With HSE06, we obtain for Hg2GeSiAs4 in I-42m, No. 121 a density of states within about 0.2 eV of the Fermi level of 0.062 states/eV per atom. Calculations on BaSrPt2Ge6 in Amm2 (-1% uniaxial strain along [001]) with r2SCAN yield a density of states within about 0.2 eV of the Fermi level of 0.319 states/eV per atom. With optB86b-vdW, we obtain for ordered SnS1.5Se0.5 in P3m1, No. 156 a density of states within about 0.2 eV of the Fermi level of 0.397 states/eV per atom. Calculations on SnAg2Se3 in Imm2, No. 44 with MS-B86bl yield a density of states within about 0.2 eV of the Fermi level of 0.092 states/eV per atom. Calculations on BiNiHf in F-43m, No. 216 with SCAN yield a density of states within about 0.2 eV of the Fermi level of 0.579 states/eV per atom and a mean Fermi velocity of 5.103 10⁵ m/s. With PBEsol, we obtain for AuGeAs2 in C2/m, No. 12 a density of states within about 0.2 eV of the Fermi level of 0.333 states/eV per atom, a mean Fermi velocity of 9.021 10⁵ m/s, a shear modulus (Hill average) of 35.54 GPa, a Young's modulus (Hill average) of 92.85 GPa, a Poisson's ratio (Hill average) of 0.306 and a longitudinal speed of sound in a polycrystal of 3.780 km/s. Calculations on MoZrGe4 in Cmmm, No. 65 (lattice parameters set to WMoGe4 values) with PBEsol yield a density of states within about 0.2 eV of the Fermi level of 0.364 states/eV per atom, a Drude plasma energy (mean over directions) of 5.077 eV and a resistivity times mean free path, ρλ (mean over directions) of 13.30 10⁻¹⁶ Ω m². Calculations on MgPSe in Pmn2_1, No. 31 with vdW-DF2 yield a density of states within about 0.2 eV of the Fermi level of 0.445 states/eV per atom. With WC, we obtain for Ga5CoLa in P4/mmm, No. 123 a density of states within about 0.2 eV of the Fermi level of 0.363 states/eV per atom. With SCAN, we obtain for SnSi4C in Imm2 a density of states within about 0.2 eV of the Fermi level of 0.118 states/eV per atom. With optB88-vdW, we obtain for NbVS3Te in P3m1 a density of states within about 0.2 eV of the Fermi level of 0.601 states/eV per atom, a spin polarisation near the Fermi level of 6.93 % and a largest spin moment on one atom of 0.833 μB. With r2SCAN, we obtain for NbZrGe2Sb2 in P4mm, No. 99 (-3% biaxial strain in (001), no Poisson relaxation) a density of states within about 0.2 eV of the Fermi level of 0.255 states/eV per atom, an energy relative to the unstrained cell of 33.75 meV/atom and a mean in-plane stress, positive in tension of -9.632 GPa. With MS-PBEl, we obtain for Au2PtMg3 in P4/mmm, No. 123 a density of states within about 0.2 eV of the Fermi level of 0.291 states/eV per atom. With HSE06, we obtain for TaTiW in Imma (on the lattice of ZrTiW) a density of states within about 0.2 eV of the Fermi level of 0.754 states/eV per atom. Calculations on Sn2AlCuO6 in R3, No. 146 (pressure: 8 GPa) with LDA yield a density of states within about 0.2 eV of the Fermi level of 0.628 states/eV per atom. Calculations on β-MoGe2 in I4/mmm, No. 139 (shear strain of +3% between the [001] and [100] directions) with PBEsol yield a density of states within about 0.2 eV of the Fermi level of 0.239 states/eV per atom, a mean Fermi velocity of 4.001 10⁵ m/s, an energy relative to the unstrained cell of 6.422 meV/atom and a shear stress of 4.658 GPa.